Computed values

[RPBE on rescaled r2SCAN geometries] ZrSi2 (Cmcm, #63), free-standing 4.71 nm thick (010) film, 31 atomic layers, both faces Si-terminated and cut 2.14 Å above the next Zr layer (remark: not checked against measurements): excess energy over the bulk crystal (0 K, surplus atoms referred to diamond Si) = 0.078 eV/atom, excess energy per nominal surface area (0 K, surplus atoms referred to diamond Si) = 1.74 J/m²
[PBEsol on rescaled r2SCAN geometries] Pt2Si (I4/mmm, #139), free-standing 0.2 nm thick (112) film, 1 atomic layer (remark: not checked against measurements): excess energy over the bulk crystal (0 K) = 1.716 eV/atom, excess energy per nominal surface area (0 K) = 1.82 J/m²